Simulation summary

Formula  Space group  Case  Method  Remark  Equilibrium activation energy Q for diffusion via Al vacancies in the Al-rich limit, measured from its lowest-energy site [eV]  Activation energy for Al-vacancy-mediated diffusion at equilibrium under Sc-rich conditions, referenced to the most stable site [eV]
cubic ScAl$_{3}$  Pm-3m  Hf solute, rich limits from the elemental reference phases or the onset of spontaneous vacancy formation, neglecting secondary compound phases  RPBE on r2SCAN geometries  the same calculation in r2SCAN missed its lab check; this route is in doubt  4.92  2.01